Computed values

PBE0-D3(BJ) on r2SCAN+rVV10 geometries gives the reaction Si-O + H2O → Si-OH + H-O of one molecule with one Si-O bond in OH-containing amorphous SiO2 (OH/Si molar ratio 1/6, cell composition Si36O75H6) (breaking one 1.64 Å bond, chosen for its low saddle-point energy, between an attacked Si with 4 O ligands and a leaving O linking 2 Si at an angle of 120°) (remark: the glass is a bond-switching model) a calculated gap of the cell at Γ (before the molecule comes) of 8.18 eV, a calculated gap of the cell at Γ (with the molecule beside it, before it reacts) of 7.34 eV, a calculated gap of the cell at Γ (at the transition state) of 8.02 eV and a calculated gap of the cell at Γ (in the product) of 8.05 eV.
r2SCAN+rVV10 gives the reaction P-O + NH3 → P-NH2 + H-O of one molecule with one P-O bond in Si32P4O74 model of phosphosilicate glass with one phosphorus atom per eight silicon atoms (attack on the P of one PO4 unit, at a 1.58 Å bond selected for a low-lying product, leaving O shared by 1 P and 1 Si at an angle of 147°) (remark: the glass is a bond-switching model; the highest of 2 saddles; the H passes by way of another atom; a higher saddle may lie on the way) a calculated gap of the cell at Γ (at the transition state) of 5.02 eV.
PBE0-D3(BJ) on r2SCAN+rVV10 geometries gives the reaction Hf-O + HBr → Hf-Br + H-O of one molecule with one Hf-O bond in a-HfO2 (breaking one 1.92 Å bond, chosen for its low saddle-point energy, between an attacked Hf with 7 O ligands and a leaving O linking 2 Hf at an angle of 113°) (remark: a learned potential made the glass; the molecule falls apart with no barrier; the attacked bond doesn't fully break) a calculated gap of the cell at Γ (in the product) of 5.70 eV.
PBE0-D3(BJ) on r2SCAN+rVV10 geometries gives the reaction Si-CH3 + H2O → Si-OH + CH4 of one molecule with one Si-CH3 bond in organosilica glass (SiCOH) with equimolar CH3 and Si (model composition Si22C22O33H66) (one bond chosen as representative, 1.84 Å long, coordination 3 O + 1 C at the attacked Si and 3 H + 1 Si at the leaving C, angles to the bond at that C 111°, 111°, 111°) (remark: the glass is a bond-switching model) a calculated gap of the cell at Γ (before the molecule comes) of 7.60 eV, a calculated gap of the cell at Γ (with the molecule beside it, before it reacts) of 7.62 eV, a calculated gap of the cell at Γ (at the transition state) of 7.01 eV and a calculated gap of the cell at Γ (in the product) of 7.54 eV.
PBE0-D3(BJ) on r2SCAN+rVV10 geometries predicts that the reaction Zn-O + HF → Zn-F + H-O of one molecule with one Zn-O bond in a-InGaZnO4 (at one 2 Å bond picked for a low transition state, with the attacked Zn bonded to 4 O, and the leaving O to 1 Ga, 2 Zn and 1 In at angles of 111°, 120° and 122° to the bond) (remark: a learned potential made the glass; the molecule falls apart with no barrier) has a calculated gap of the cell at Γ (in the product) of 3.31 eV.
PBE0-D3(BJ) on r2SCAN+rVV10 geometries predicts that the reaction Si-N + H2O → Si-OH + H-N of one molecule with one Si-N bond in hydrogenated silicon-rich silicon nitride (SRN, a-SiN:H, H atomic fraction 13%) represented by Si52N56H16 (one Si–N bond (1.78 Å) chosen for a low-lying TS, with 3 N and 1 Si around the attacked Si and 3 Si around the leaving N, whose other bonds lie at 103° and 113° to it) (remark: the glass is a bond-switching model) has a calculated gap of the cell at Γ (before the molecule comes) of 3.99 eV, a calculated gap of the cell at Γ (with the molecule beside it, before it reacts) of 3.97 eV, a calculated gap of the cell at Γ (at the transition state) of 3.96 eV and a calculated gap of the cell at Γ (in the product) of 3.96 eV.
PBE0-D3(BJ) on r2SCAN+rVV10 geometries predicts that the reaction Si-H + HF → Si-F + H2 of one molecule with one Si-H bond in hydrogenated amorphous silicon, with 10% H (modelled as H12Si108) (at one 1.49 Å bond picked as typical, with the attacked Si bonded to 2 H and 2 Si, and the leaving H to 1 Si) (remark: a learned potential made the glass) has a calculated gap of the cell at Γ (before the molecule comes) of 2.44 eV, a calculated gap of the cell at Γ (with the molecule beside it, before it reacts) of 2.42 eV, a calculated gap of the cell at Γ (at the transition state) of 2.42 eV and a calculated gap of the cell at Γ (in the product) of 2.43 eV.
PBE0-D3(BJ) on r2SCAN+rVV10 geometries predicts that the reaction Al-O + NH3 → Al-NH2 + H-O of one molecule with one Al-O bond in a-Zr2Al2O7 (at a 1.78 Å scissile bond chosen as representative, where the attacked aluminum has 5 O ligands and the leaving oxygen binds 2 Al and 1 Zr at 95° and 136° to the bond) (remark: a learned potential made the glass) has a calculated gap of the cell at Γ (before the molecule comes) of 6.10 eV and a calculated gap of the cell at Γ (with the molecule beside it, before it reacts) of 6.04 eV.
PBE0-D3(BJ) on r2SCAN+rVV10 geometries gives the reaction Si-CH3 + HF → Si-F + CH4 of one molecule with one Si-CH3 bond in amorphous SiCN:H dielectric whose H atomic fraction is 39% (represented by Si36N22C28H54) (attack on Si (linked to 1 H, 3 C) with C leaving (linked to 3 H, 1 Si, at 105°/113°/114° to the breaking bond), for one representative linkage of 1.87 Å) (remark: the glass is a bond-switching model) a calculated gap of the cell at Γ (before the molecule comes) of 5.46 eV, a calculated gap of the cell at Γ (with the molecule beside it, before it reacts) of 5.60 eV, a calculated gap of the cell at Γ (at the transition state) of 5.41 eV and a calculated gap of the cell at Γ (in the product) of 5.47 eV.
PBE0-D3(BJ) on r2SCAN+rVV10 geometries predicts that the reaction Si-O + HF → Si-F + H-O of one molecule with one Si-O bond in porous carbon-doped oxide (SiCOH) with a methyl-to-silicon ratio of 2:3 (Si27C18O45H54 supercell) (single site chosen for a low-energy transition state: bond length 1.62 Å, Si under attack with 3 O and 1 C neighbors, departing O with 2 Si neighbors and a bond angle of 136°) (remark: the glass is a bond-switching model) has a calculated gap of the cell at Γ (before the molecule comes) of 7.70 eV, a calculated gap of the cell at Γ (with the molecule beside it, before it reacts) of 7.78 eV and a calculated gap of the cell at Γ (in the product) of 7.51 eV.
PBE0-D3(BJ) on r2SCAN+rVV10 geometries gives the reaction Hf-O + H2O → Hf-OH + H-O of one molecule with one Hf-O bond in a-HfAl2O5 (at one representative 2 Å Hf–O bond, attacked Hf coordinated by 7 O, leaving O by 1 Al and 2 Hf at 103° and 121° to that bond) (remark: a learned potential made the glass) a calculated gap of the cell at Γ (before the molecule comes) of 6.57 eV and a calculated gap of the cell at Γ (with the molecule beside it, before it reacts) of 6.41 eV.
PBE0-D3(BJ) on r2SCAN+rVV10 geometries predicts that the reaction Si-N + HF → Si-F + H-N of one molecule with one Si-N bond in amorphous SiCN:H dielectric whose H atomic fraction is 21% (represented by Si46N32C26H28) (N bound to 3 Si is displaced from Si with 3 N and 1 C ligands, at a single representative 1.79 Å bond forming Si–N–Si angles of 116° and 120°) (remark: the glass is a bond-switching model; this glass's gap and easiest reactions may be those of defects) has a calculated gap of the cell at Γ (before the molecule comes) of 4.64 eV and a calculated gap of the cell at Γ (with the molecule beside it, before it reacts) of 4.62 eV.
PBE0-D3(BJ) on r2SCAN+rVV10 geometries gives the reaction Si-O + NH3 → Si-NH2 + H-O of one molecule with one Si-O bond in amorphous Si42C10O64 cell representing H-free SiOC with 9 at.% C (local geometry of one site picked for low-energy transition and final states: 1.68 Å bond from the attacked Si (3 O and 1 C ligands) to the leaving O (bound to 2 Si, 125° apart)) (remark: the glass is a bond-switching model) a calculated gap of the cell at Γ (before the molecule comes) of 7.16 eV, a calculated gap of the cell at Γ (with the molecule beside it, before it reacts) of 7.16 eV, a calculated gap of the cell at Γ (at the transition state) of 7.14 eV and a calculated gap of the cell at Γ (in the product) of 7.36 eV.
r2SCAN+rVV10 predicts that the reaction Si-C + HF → Si-F + H-C of one molecule with one Si-C bond in amorphous SiOCN containing 11 atomic percent hydrogen (modeled as Si40O40N18C10H14) (one bond chosen for product stability, 1.98 Å long, coordination 3 O + 1 C at the attacked Si and 2 H + 2 Si at the leaving C, angles to the bond at that C 101°, 102°, 140°) (remark: the glass is a bond-switching model) has a calculated gap of the cell at Γ (before the molecule comes) of 4.68 eV, a calculated gap of the cell at Γ (with the molecule beside it, before it reacts) of 4.69 eV, a calculated gap of the cell at Γ (at the transition state) of 4.54 eV and a calculated gap of the cell at Γ (in the product) of 4.78 eV.
PBE0-D3(BJ) on r2SCAN+rVV10 geometries gives the reaction B-C + NH3 → B-NH2 + H-C of one molecule with one B-C bond in amorphous SiBCN with 8% H (modelled as Si28B24N54C8H10) (at one 1.72 Å bond picked for a low transition state, with the attacked B bonded to 1 N and 2 C, and the leaving C to 4 B at angles of 87°, 109° and 119° to the bond) (remark: the glass is a bond-switching model; this glass's gap and easiest reactions may be those of defects) a calculated gap of the cell at Γ (before the molecule comes) of 3.82 eV, a calculated gap of the cell at Γ (with the molecule beside it, before it reacts) of 3.77 eV, a calculated gap of the cell at Γ (at the transition state) of 3.34 eV and a calculated gap of the cell at Γ (in the product) of 3.75 eV.
PBE0-D3(BJ) on r2SCAN+rVV10 geometries predicts that the reaction Si-O + HF → Si-F + H-O of one molecule with one Si-O bond in amorphous Si40O70 cell representing SiOₓ at x = 1.75 (breaking one 1.63 Å bond, chosen for its low saddle-point energy, between an attacked Si with 4 O ligands and a leaving O linking 2 Si at an angle of 119°) (remark: the glass is a bond-switching model) has a calculated gap of the cell at Γ (before the molecule comes) of 6.75 eV and a calculated gap of the cell at Γ (with the molecule beside it, before it reacts) of 6.82 eV.
PBE0-D3(BJ) on r2SCAN+rVV10 geometries gives the reaction Si-Si + H2 → Si-H + H-Si of one molecule with one Si-Si bond in amorphous SiC:H with a hydrogen content of 42 at.% (simulation cell Si40C44H60) (at one 2.4 Å Si–Si bond selected for a low-lying TS, attacked centre linked to 3 C and 1 Si, leaving centre to 3 C and 1 Si with its back bonds at 96°, 101° and 118° to that bond) (remark: the glass is a bond-switching model) a calculated gap of the cell at Γ (before the molecule comes) of 4.32 eV, a calculated gap of the cell at Γ (with the molecule beside it, before it reacts) of 4.32 eV and a calculated gap of the cell at Γ (in the product) of 4.39 eV.
PBE0-D3(BJ) on r2SCAN+rVV10 geometries gives the reaction Si-O + HF → Si-F + H-O of one molecule with one Si-O bond in a-MgSiO3 (at a 1.7 Å scissile bond chosen as representative, where the attacked silicon has 4 O ligands and the leaving oxygen binds 2 Si and 1 Mg at 110° and 111° to the bond) (remark: a learned potential made the glass) a calculated gap of the cell at Γ (before the molecule comes) of 6.18 eV, a calculated gap of the cell at Γ (with the molecule beside it, before it reacts) of 6.22 eV and a calculated gap of the cell at Γ (at the transition state) of 6.22 eV.
PBE0-D3(BJ) on r2SCAN+rVV10 geometries predicts that the reaction Al-O + H2O → Al-OH + H-O of one molecule with one Al-O bond in amorphous Al3O3N (at one 1.85 Å bond picked for a low transition state, with the attacked Al bonded to 4 O and 1 N, and the leaving O to 3 Al at angles of 132° and 139° to the bond) (remark: a learned potential made the glass; a higher saddle may lie on the way) has a calculated gap of the cell at Γ (at the transition state) of 5.41 eV.
PBE0-D3(BJ) on r2SCAN+rVV10 geometries gives the reaction Si-N + HF → Si-F + H-N of one molecule with one Si-N bond in a-Si2N2O (one site selected as typical, initial bond length 1.75 Å, attacked Si linked to 1 O and 3 N, leaving-group N to 3 Si at 87° and 134° to the bond being broken) (remark: a learned potential made the glass) a calculated gap of the cell at Γ (before the molecule comes) of 5.91 eV, a calculated gap of the cell at Γ (with the molecule beside it, before it reacts) of 5.92 eV and a calculated gap of the cell at Γ (in the product) of 6.00 eV.
PBE0-D3(BJ) on r2SCAN+rVV10 geometries gives the reaction Ti-O + H2O → Ti-OH + H-O of one molecule with one Ti-O bond in a-TiO2 (breaking one 1.92 Å bond, chosen for its low saddle-point energy, between an attacked Ti with 5 O ligands and a leaving O linking 3 Ti at 105° and 114° to the bond) (remark: a learned potential made the glass) a calculated gap of the cell at Γ (before the molecule comes) of 4.96 eV and a calculated gap of the cell at Γ (with the molecule beside it, before it reacts) of 4.98 eV.
PBE0-D3(BJ) on r2SCAN+rVV10 geometries gives the reaction P=O + NH3 → P(NH2)-OH of one molecule with one P=O bond in BPSG oxide with atomic ratios B/Si = 3/14 and P/Si = 2/14 (simulation cell Si28B6P4O75) (at one representative 1.45 Å bond, attacked P with P–O bond lengths of 1.45, 1.57, 1.57 and 1.60 Å, double-bonded O bound to 1 P) (remark: the glass is a bond-switching model) a calculated gap of the cell at Γ (before the molecule comes) of 7.77 eV, a calculated gap of the cell at Γ (with the molecule beside it, before it reacts) of 7.64 eV, a calculated gap of the cell at Γ (at the transition state) of 6.87 eV and a calculated gap of the cell at Γ (in the product) of 6.88 eV.
PBE0-D3(BJ) on r2SCAN+rVV10 geometries gives the reaction Si-H + H2S → Si-SH + H2 of one molecule with one Si-H bond in a-SiN:H with 20 at.% H (Si44N62H26 model) (single site chosen for low TS energy, bond length: 1.47 Å, attacked Si coordination: 1 H + 3 N, leaving H coordination: 1 Si) (remark: the glass is a bond-switching model) a calculated gap of the cell at Γ (before the molecule comes) of 5.73 eV, a calculated gap of the cell at Γ (with the molecule beside it, before it reacts) of 5.83 eV, a calculated gap of the cell at Γ (at the transition state) of 5.41 eV and a calculated gap of the cell at Γ (in the product) of 5.63 eV.
r2SCAN+rVV10 gives the reaction Zr-O + H2 → Zr-H + H-O of one molecule with one Zr-O bond in a-ZrO2 (one representative bond, d(Zr–O) = 2.13 Å, forming ∠Zr–O–Zr = 110° and 143°, attacked Zr bound to 6 O, leaving O to 3 Zr) (remark: a learned potential made the glass) a calculated gap of the cell at Γ (before the molecule comes) of 4.16 eV and a calculated gap of the cell at Γ (with the molecule beside it, before it reacts) of 3.93 eV.
r2SCAN+rVV10 predicts that the reaction Si-N + HF → Si-F + H-N of one molecule with one Si-N bond in a-Si3N4 (breaking one 1.66 Å bond, chosen for its low saddle-point energy, between an attacked Si with 4 N ligands and a leaving N linking 3 Si at 113° and 121° to the bond) (remark: a learned potential made the glass) has a calculated gap of the cell at Γ (before the molecule comes) of 3.42 eV and a calculated gap of the cell at Γ (with the molecule beside it, before it reacts) of 3.52 eV.
PBE0-D3(BJ) on r2SCAN+rVV10 geometries gives the reaction Al-O + H2O → Al-OH + H-O of one molecule with one Al-O bond in a-MgAl2O4 (at a 1.82 Å scissile bond chosen as representative, where the attacked aluminum has 5 O ligands and the leaving oxygen binds 2 Al and 1 Mg at 98° and 116° to the bond) (remark: a learned potential made the glass) a calculated gap of the cell at Γ (before the molecule comes) of 6.06 eV.
PBE0-D3(BJ) on r2SCAN+rVV10 geometries predicts that the reaction Si-O + H2O → Si-OH + H-O of one molecule with one Si-O bond in a-Na2Si2O5 (at one 1.57 Å bond chosen for a low-energy saddle point, where the Si under attack has 4 O neighbours and the leaving O has 1 Si and 3 Na, its other bonds lying at 92°, 100° and 147° to this one) (remark: a learned potential made the glass; the attacked bond doesn't fully break) has a calculated gap of the cell at Γ (at the transition state) of 5.92 eV and a calculated gap of the cell at Γ (in the product) of 5.93 eV.
PBE0-D3(BJ) on r2SCAN+rVV10 geometries gives the reaction Si-O + H2O → Si-OH + H-O of one molecule with one Si-O bond in a-Al2SiO5 (attack on Si with 4 O ligands, at one bond of length 1.57 Å selected for a low TS, leaving O attached to 1 Si and 1 Al at 147° relative to the bond) (remark: a learned potential made the glass) a calculated gap of the cell at Γ (before the molecule comes) of 6.51 eV and a calculated gap of the cell at Γ (with the molecule beside it, before it reacts) of 6.39 eV.
PBE0-D3(BJ) on r2SCAN+rVV10 geometries predicts that the reaction Al-O + CH3OH → Al-OCH3 + H-O of one molecule with one Al-O bond in a-Al2O3 (one representative bond of length 1.91 Å between the attacked Al (bound to 5 O) and the departing O (bound to 4 Al, at 91°, 92° and 156° to the bond)) (remark: a learned potential made the glass) has a calculated gap of the cell at Γ (before the molecule comes) of 6.40 eV and a calculated gap of the cell at Γ (with the molecule beside it, before it reacts) of 6.42 eV.
PBE0-D3(BJ) on r2SCAN+rVV10 geometries gives the reaction Nb-O + H2O → Nb-OH + H-O of one molecule with one Nb-O bond in a-Nb2O5 (breaking one 1.88 Å bond, chosen for its low saddle-point energy, between an attacked Nb with 5 O ligands and a leaving O linking 2 Nb at an angle of 99°) (remark: a learned potential made the glass; the molecule splits at another bond first; the attacked bond doesn't fully break) a calculated gap of the cell at Γ (in the product) of 4.91 eV.
PBE0-D3(BJ) on r2SCAN+rVV10 geometries gives the reaction Si-O + NH3 → Si-NH2 + H-O of one molecule with one Si-O bond in organosilicate glass (SiCOH) with CH3/Si = 1/3 (Si30C10O55H30 model) (one 1.63 Å bond chosen for a low-energy final state, first coordination shell 3 O + 1 C around the attacked Si and 2 Si around the leaving O, whose bond angle is 151°) (remark: the glass is a bond-switching model) a calculated gap of the cell at Γ (before the molecule comes) of 8.00 eV, a calculated gap of the cell at Γ (with the molecule beside it, before it reacts) of 6.79 eV, a calculated gap of the cell at Γ (at the transition state) of 6.94 eV and a calculated gap of the cell at Γ (in the product) of 7.10 eV.
r2SCAN+rVV10 gives the reaction Si-O + HF → Si-F + H-O of one molecule with one Si-O bond in organosilicate glass (SiCOH) with CH2 as a quarter of its bridges (modelled as Si32C16O48H32) (at one 1.62 Å bond picked as typical, with the attacked Si bonded to 4 O, and the leaving O to 2 Si at an angle of 144° to the bond) (remark: the glass is a bond-switching model) a calculated gap of the cell at Γ (before the molecule comes) of 5.35 eV, a calculated gap of the cell at Γ (with the molecule beside it, before it reacts) of 5.35 eV, a calculated gap of the cell at Γ (at the transition state) of 5.27 eV and a calculated gap of the cell at Γ (in the product) of 5.35 eV.